Simulation summary

The (11-20) surface of In2PAs [R-3m] (7.8 Å film) was studied in GGA-PBEsol, where its work function equals 4.78 eV.
Within GGA-PBE, orthorhombic NiPtCo [Imm2, no. 44] is found to have a net moment of 0.94 μB per atom.
The (10-11) surface of Li2ZrN2 [P-3m1] (5.0 Å film) was studied in GGA-PBEsol, where its calculated band gap equals 1.58 eV.
Within GGA-PBEsol, the (110) face of tetrataenite (FeNi) (thickness t = 8.8 Å) is found to have a density of states within about 0.2 eV of the Fermi level of 0.875 states/eV per atom, a spin polarisation near the Fermi level of -58.57 % and a largest spin moment on one atom of 2.902 μB.
O-site Cl (1-fold site) in grattarolaite (Fe3PO7) (1 out of 21) was studied in GGA-PBEsol (remark: not the ground state), where its lattice constant a equals 8.098 Å, its lattice constant c equals 7.132 Å, its mean distance from the doped site to its nearest neighbour equals 2.053 Å and its change in volume per atom equals 4.335 %.
Within GGA-PBEsol, rhombohedral CsGeBr3 [R3m] is found to have a calculated widest gap near the Fermi level of 0.505 eV and a calculated gap between filled and empty levels of 0.505 eV.
Within HSE06, a (100) film of WRuO4 (about 10 Å thick ({110} on the underlying tetragonal axes), with Se for the outermost O) is found to have a net moment of 0.21 μB per atom.
Within SCAN, InGaSeTe [R3m] is found to have a hole mass (harmonic mean over directions) of 0.176 m_e.
Within HSE06@PBE, the monoclinic Ga4P2AsSb (010) surface [Cm, no. 8] (thickness t = 8.0 Å) is found to have an electron affinity of 3.80 eV.
Within LDA, F substituting for O (next to 1 Pd) in Sr2PdO3 [Immm] (1 in 15) (remark: doubtful) is found to have a calculated widest gap near the Fermi level of 0.209 eV.
Na3LiF4 [Pm-3m] was studied in GGA-PBE, where its volume equals 12.0 Å³ per atom.
A film with its surfaces parallel to the (101) planes of ZnPd (around 9 angstroms thick, outermost zinc swapped out for magnesium) was studied in LDA, where its work function equals 4.00 eV.